DFT results

Within r2SCAN meta-GGA, Au2SrAs4 (117) (Fddd) is found to have a specific surface energy of 0.47 J m⁻².

Within r2SCAN+rVV10, the (111) surface of MgGa2SnN4 (I-42m) (remark: may be polar) is found to have a specific surface energy of 2.45 J m⁻².